Simulation summary

1. rhombohedral MgCu2Zn2O5 in #160: SevenNet-l3i5 (machine-learned potential) elastic tensor component C44 19.08 GPa, ν_H 0.408, longitudinal wave velocity of the polycrystalline aggregate 5.429 km/s, speed of sound (shear waves, polycrystal) 2.144 km/s, Θ_D (elastic) 315.1 K